Computed values

## N2 adsorbed on Rh(111) with an N precoverage of 6.0 nm⁻², supercell area of 1.01 nm²
rev-vdW-DF2 results
remark: the layer has a lower arrangement that the search missed
d(N_ads–Rh_surf), shortest: 1.96 angstrom
d_N–N of the adsorbed species: 1.11 angstrom